Calculated properties

With r²SCAN+rVV10, we obtain for a free-standing (201) film of 8 cation layers cut from antipolar orthorhombic (Pbca) Hf0.5Zr0.5O2 (indexed on a 10.0 × 5.2 × 5.1 Å cell, Hf and Zr in alternate planes, with 6 H2O taken up on each face per 75 Å² cell) (remark: not checked against measurements; some molecules are loosely bound and turn easily; sensitive to the arrangement of H) a mean Bader charge of H2O bound to no cations (at the face with the higher vacuum level) of 0.00 e, a mean bond length of H2O bound to 1 cation (at the face with the higher vacuum level) of 2.30 Å and a mean Bader charge of H2O bound to 1 cation (at the face with the higher vacuum level) of 0.01 e.

Calculations on Si on C's site next to Si on C's site in 4H-SiC (P63mc) (4H polytype, charge +2, Cs symmetry, local vibrational mode: the 3rd highest of 3, in a phonon gap) with PBEsol at r²SCAN's lattice (remark: its lab check passed, but had no case like this) yield a harmonic wavenumber of 632 cm-1.

Calculations on O-site N next to Mg-site B (N_O–B_Mg) in periclase (magnesium monoxide) (charge 0, atom: B with 1 N at 1.41 Å, 2 O at 1.47 Å and 3 Mg at 2.35 to 2.45 Å, part of the defect) with PBEsol ΔSCF on r²SCAN geometries (remark: such values missed their lab check, which had only other elements) yield a core-level B 1s binding-energy shift (relative to B on Mg's site at charge +1) of -1.82 eV.

Calculations on a Zn atom (bonded to 4 O; 2.88 Å from the defect) at interstitial H (charge -1; as a hydroxyl; nearest metals Zn at 2.3 Å, Zn at 2.3 Å, Zn at 2.4 Å, Zn at 2.6 Å and Zn at 2.9 Å) in amorphous gallium-zinc oxide (1:5 Ga:Zn) with r²SCAN (remark: not checked against measurements; a learned potential made the glass; it may ionize in a larger cell; metals trap two of the electrons, and in HSE06 such forms are almost never as stable as charge +1; includes a lasting rearrangement of the glass; without the cell's charged background, about 0.2 eV higher per unit of positive charge; with the core hole its sign may differ) yield an initial-state Zn 1s binding-energy shift (relative to its element's mean in the defect-free film) of -0.15 eV and an initial-state Zn 1s binding-energy shift (relative to the same atom without the defect) of 0.29 eV.

Calculations on the gas-phase dissociation Pt(CO)3(NMe3) → Pt(CO)2(NMe3) + CO with B2GP-PLYP-D3(BJ)//ωB97X-D3(BJ) (remark: not checked against measurements) yield a bond dissociation energy at 0 K of 0.77 eV.

With RPBE//rev-vdW-DF2, we obtain for the reaction ScCp2Cl* → ScCp2* + Cl* on Al/Sc-terminated Al3Sc(111) precovered with 10.3 H per nm² (supercell area of 2.03 nm²) (remark: the reactant is unbound in this method, so this means little) an activation barrier from the adsorbed reactant of 0.76 eV.

With r²SCAN-D4/SMD//B3LYP-D4, we obtain for Si–H bond cleavage in SiH(SiH3)(OH)-H (Si cluster model) by H2O in aqueous solution (+3 explicit H2O, pure H2O, associative) (remark: this method missed its lab check) a Gibbs energy of the reactant complex relative to the separated reactants (25 °C) of 11.2 kJ/mol, a Gibbs energy of the intermediate relative to the separated reactants (adduct, 25 °C) of 80.1 kJ/mol, a Gibbs energy of the second transition state relative to the separated reactants (Si-H breaks and H transfer, 25 °C) of 77.5 kJ/mol and a Gibbs energy of the product complex relative to the separated reactants (25 °C) of -77.3 kJ/mol.

Calculations on the aqueous-phase reaction between SiH(NH2)2(SiH3) and H2O2 forming SiH(NH2)2(OSiH3) and H2O (un-ionized molecules at 1 M in pure water, without explicit solvation) with ωB97M-V/C-PCM//B3LYP-D4 (remark: checked against only a few measurements) yield a Gibbs energy of reaction at 25 °C of -546.0 kJ/mol.

With LAK on r²SCAN geometries, we obtain for a Ga atom (bonded to 5 O; 3.64 Å from the defect) at an O vacancy holding two H (charge 0; as two H on metals; the missing O was bonded to 1 In and 2 Zn; nearest metals Zn at 2.0 Å, In at 2.0 Å, Zn at 2.3 Å, In at 3.2 Å and Ga at 3.5 Å) in a-In–Ga–Zn–O with cation ratio In:Ga:Zn = 3:1:2 (remark: such values missed their lab check; a learned potential made the glass) a quadrupole coupling C_Q of ⁷¹Ga of 5.4 MHz.

Calculations on an O vacancy in the near-interface region of SiO2 on polar-face 4H-SiC (1.2 Å into the amorphous SiO2 from interface 2, the C face, (000-1), of 4H-SiC against SiO2, total charge 0, reaction: among the atoms of Si-Si + H2, a step that breaks H-H and forms Si-H and Si-H) with HISS (remark: one path at one site in one model; not checked against measurements) yield a reaction energy (final less initial state) of -2.31 eV.

With ωB97M-V/SMD//B3LYP-D4, we obtain for the third intermediate in the aqueous cleavage of the Si-O bond of SiF3-OZr(OH)3 (a cluster model of a silicate of Zr) by F⁻ (3 further explicit waters, etchant at 1 mol/L, associative path; at this point: adduct) a Si-O Wiberg bond order (bond to the leaving group) of 0.46, an intrinsic atomic orbital charge on the central Si of 1.97 e and an intrinsic atomic orbital charge on the leaving O of -0.83 e.

With HISS, we obtain for Fe_Ga defect near the interface between amorphous Al2O3 and the amorphous InGa3Zn2O8 beneath it (interface 1, depth 0.4 Å into a-InGa3Zn2O8, 4 oxygen neighbors) (remark: one site in one model; shallow levels aren't counted; includes a wider rearrangement of the stack) a stable charge with the Fermi level at the VBM of amorphous InGa3Zn2O8 of 3 e and a stable charge with the Fermi level at the CBM of amorphous InGa3Zn2O8 of -1 e.